At the PBEsol on HSE06 geometries level, the (Mg_Al–Hf_Al) defect complex in w-AlN (charge +1, spin 1/2, about Cs symmetry, nucleus: Al with 4 N at 1.87 to 1.91 Å, 1.91 Å from the atom with the most spin, mean of 2 alike) (remark: the isotropic part lacks core polarization) shows an isotropic ²⁷Al hyperfine coupling a of -15.5 MHz and an axial ²⁷Al hyperfine coupling b (A∥ = a + 2b) of 0.49 MHz.